First-principles data

CsRbAs2O4 [Pmc21] by SCAN (remark: doubtful: it includes the strain energy of another functional's geometry) -> mixing energy relative to RbAsO2 and CsAsO2 in the Pbcm structure 6.604 meV atom⁻¹